First-principles data

| compound | space group | theory | result |
|---|---|---|---|
| Hf2S5SeZr | P3m1, #156 | rev-vdW-DF2 | volume per atom 22.6 A^3/atom |
| AsCsNa2 | R3m, #160 | MACE-MPA-0 (machine-learned potential) | wavenumber of the lowest-lying optical phonon at the Brillouin zone centre (negative if imaginary) 37.96 cm^-1 |